Calculated properties

scandium-doped zinc blende AlN, 16.7 at.% on the cation sublattice, fully relaxed, single Al40Sc8N48 SQS; r2SCAN+rVV10 (remark: not checked against measurements); ΔE relative to wurtzite: 43.2 meV per formula unit
rock salt AlN with Ca on 16.7% of the cation sites and Ti on 16.7% of the cation sites, stress-free, one quasi-random Al32Ca8Ti8N48 cell; HSE06 on r2SCAN+rVV10 geometries (remark: the same calculation in r2SCAN+rVV10 missed its lab check); ΔE relative to wurtzite: 258.6 meV per formula unit
NaCl-type AlN with Sc substituting 50% of the cations, fully relaxed, single Al24Sc24N48 SQS; DFT (PBEsol) (remark: the same calculation in r2SCAN+rVV10 missed its lab check); ΔE relative to wurtzite: -145.4 meV per formula unit
NaCl-type AlN with Nd substituting 8.33% of the cations, fully relaxed, single Al44Nd4N48 SQS; DFT (r2SCAN) (remark: the same calculation in r2SCAN+rVV10 missed its lab check); ΔE relative to wurtzite: 464.9 meV per formula unit
GaN:Ca,Hf (25 and 25 cat%, respectively), layered hexagonal structure with the layers fixed flat, fully relaxed, single Ga24Ca12Hf12N48 SQS; DFT (LDA) (remark: not checked against measurements); ΔE relative to wurtzite: 107.7 meV per formula unit
layered hexagonal (held flat) GaN with La on 16.7% of the cation sites, stress-free, one quasi-random Ga40La8N48 cell; HSE06 on r2SCAN+rVV10 geometries (remark: not checked against measurements); ΔE relative to wurtzite: 399.6 meV per formula unit
layered hexagonal (held flat) AlN with In on 8.33% of the cation sites, with the dopants confined to every second basal plane, stress-free, Al44In4N48 cell; r2SCAN+rVV10 (remark: not checked against measurements); ΔE relative to wurtzite: 281.3 meV per formula unit
rock salt GaN with Sc on 16.7% of the cation sites, stress-free, one quasi-random Ga40Sc8N48 cell; r2SCAN+rVV10 (remark: this method missed its lab check); ΔE relative to wurtzite: 610.6 meV per formula unit
zb-GaN supercell with Be substituted at 6.25% of the cation positions and 2.08% of the N positions emptied to compensate, fully relaxed, single Ga45Be3N47 SQS; HSE06 on r2SCAN+rVV10 geometries (remark: not checked against measurements); ΔE relative to wurtzite: 0.3 meV per formula unit
zinc-blende-type GaN alloyed with Mg and Si at cation fractions of 8.33% and 8.33%, respectively, fully relaxed, single Ga40Mg4Si4N48 SQS; DFT (PBEsol) (remark: not checked against measurements); ΔE relative to wurtzite: -8.7 meV per formula unit
layered hexagonal ZnO doped with 50 cat% Be, held flat, fully relaxed, single Zn24Be24O48 SQS; DFT (r2SCAN) (remark: not checked against measurements); ΔE relative to wurtzite: 214.4 meV per formula unit
layered hexagonal (held flat) AlN with Be on 16.7% of the cation sites and Hf on 16.7% of the cation sites, stress-free, one quasi-random Al32Be8Hf8N48 cell; r2SCAN+rVV10 (remark: not checked against measurements); ΔE relative to wurtzite: 162.3 meV per formula unit
layered hexagonal Ga0.75Sc0.25N doped with 12.5 cat% B, held flat, fully relaxed, single Ga30Sc12B6N48 SQS; HSE06 on r2SCAN+rVV10 geometries (remark: not checked against measurements); ΔE relative to wurtzite: 258.4 meV per formula unit
layered hexagonal (held flat) GaN with Sc on 37.5% of the cation sites, stress-free, one quasi-random Ga30Sc18N48 cell; DFT (PBEsol) (remark: not checked against measurements); ΔE relative to wurtzite: 148.9 meV per formula unit
rs-GaN with 8.33 cation% Zn and 8.33 cation% Ti, fully relaxed, single Ga40Zn4Ti4N48 SQS; DFT (r2SCAN) (remark: the same calculation in r2SCAN+rVV10 missed its lab check); ΔE relative to wurtzite: 771.1 meV per formula unit
Ti-doped layered hexagonal Al0.67Sc0.33N with charge-compensating cation vacancies (Ti on 6.25%, vacancies on 2.08% of cation sites), layers held flat, fully relaxed, single Al28Sc16Ti3N48 SQS; r2SCAN+rVV10 (remark: not checked against measurements); ΔE relative to wurtzite: 34.4 meV per formula unit